When triclinic Sr2CoSe3O9 (space group P-1, #2) is calculated with r2SCAN+U, the energy offset ΔE to the next same-spin valence band is 0.06 eV.
When CaV2(PO4)2 (space group C2/c) is calculated with r2SCAN+U, the energy offset ΔE to the next same-spin valence band is 0.00 eV and the splitting between the highest spin-up and highest spin-down valence states is 0.35 eV.